Compound; Case; Theory; Remark; Base-10 logarithm of the rate constant for desorption of the intact molecule in s⁻¹ at 150 °C
amorphous Si3N4 with 4.3 NH2 and 4.3 NH per nm²; "tricarbonyl(trimethylenemethane)ruthenium adsorbed on a full inhibitor layer of pinacolborane (bound by HBpin + H* → BC6H12O2* + H2; 1.7 per nm²), 1.16 nm² cell"; transition-state theory on HSE06-D3(BJ)//r2SCAN+rVV10; "not checked against measurements; one patch of a glass that a learned potential made; the slab has a lower form; with estimated vibrations"; 12.1